DFT results

HSE gives a Sc-for-Ta substitution (ScTa) in Ta3N5 in Cmcm, no. 63 (Wyckoff position 4c, coordinated by 6 N at an average distance of 2.08 Å) a dNN(Sc–N) at q = +3 of 2.08 Å, a Sc off-site displacement, q = +3 of 0.30 Å, a dNN(Sc–N) at q = +2 of 2.12 Å, a Sc off-site displacement, q = +2 of 0.15 Å, a dNN(Sc–N) at q = -2 of 2.12 Å and a Sc off-site displacement, q = -2 of 0.01 Å.